DFT results

At the DD-PBE0 on HSE06 geometries level, As on Si's site next to interstitial F in diamond cubic Si (Fd-3m) (charge +1, spin 1/2, about Cs symmetry, nucleus: Si with 4 Si at 2.34 to 2.36 Å, 5.51 Å from the atom with the most spin, mean of 2 alike) (remark: this charge is never the stable one; probably depends on the cell's size; the isotropic part lacks core polarization) shows an isotropic hyperfine interaction with the ²⁹Si nucleus of -24.7 MHz and an anisotropic HF interaction constant b for ²⁹Si (defined by A∥ = a + 2b) of -1.06 MHz.